First-principles data

Compound & Space group & Case & measured & Functional & Result \\
\hline
Ti2MoCo4Al & P4/mmm & - & - & r²SCAN & energy of formation -0.34 eV per atom \\
(0 0 1)-oriented Ba₃S₆Ti₂ surface & I4/mmm & - & - & r²SCAN & work function 2.83 eV \\
Ag₂GeMgS₄ & Pmn2₁ & - & - & r²SCAN & density 4.09 g/cm³; energy above competing phases 8 meV/atom; cohesive energy 3.54 eV/atom \\
Ba₈Mo₈O₂₃ & I4/mmm & - & - & r²SCAN & net moment 0.02 μB per atom \\
B₃IN₃Sb₂Te & P321 & - & - & r2SCAN+rVV10 & net moment 0.00 μB per atom \\
BaP₂Ti & C2/m & - & - & r²SCAN & energy of formation -1.04 eV per atom \\
aluminum sulfide & R3m & spin-restricted & Al2S3 (P61): formation enthalpy -724 kJ/mol (single crystal, 298 K) & r2SCAN+rVV10 & energy of formation -1.24 eV per atom \\
TiW2B4 & Immm & - & - & r²SCAN & energy of formation -0.69 eV per atom \\